[Ru(NH3)4(OH)(H2O)]+ (solvent: water), S = 0 state in an octahedral environment | B3LYP-D4/C-PCM with no outer waters | shortest bond length from Ru to ammonia 2.109 Å | longest bond length from Ru to ammonia 2.151 Å | Ru–OH distance 2.148 Å | bond length R(Ru–OH₂) 2.237 Å